With r²SCAN+rVV10, we obtain for a single Co adatom on the Ru(0001) surface alloy with 25 at.% W in the outermost layer (remark: the added element's arrangement is assumed) a nearest Ru neighbor distance in the transition-state geometry of the most favorable hop of 2.36 Å, a saddle-point height over the outermost atom of the clean surface, lowest-energy hopping path of 1.94 Å, a Bader charge at the saddle point of the lowest-barrier hop of 0.12 e and a magnitude of the adatom's Hirshfeld magnetic moment (spin only) at the easiest hop's transition state of 2.12 μ_B.